First-principles data

Calculations on Na2CN2 (space group C2/m) with PBEsol yield a volume of 12.8 Å³/atom.
With r2SCAN, we obtain for BaSr2CaO4 (space group Cmmm) a volume of 17.2 Å³/atom.